amorphous ZrO2 on an amorphous Al2O3 substrate, Zr atom (bonded to 6 O at 2.10 to 2.22 Å; 2.2 Å from the defect's centre; 2.6 Å into the amorphous ZrO2 from the interface) at an O vacancy (charge 0; 1.9 Å into the amorphous ZrO2 from the interface) in a stack by HSE (remark: one small model of the interface) → ground-state Zr partial charge from intrinsic atomic orbitals 1.37 e
amorphous ZrO2 on an amorphous SiO2 substrate, Zr atom (bonded to 6 O at 1.94 to 2.32 Å; 3.5 Å from the defect's centre; 1.3 Å into the amorphous ZrO2 from the interface) at interstitial H (charge +1; 4.6 Å into the amorphous ZrO2 from the interface) in a stack by HSE (remark: one small model of the interface) → ground-state Zr partial charge from intrinsic atomic orbitals 1.67 e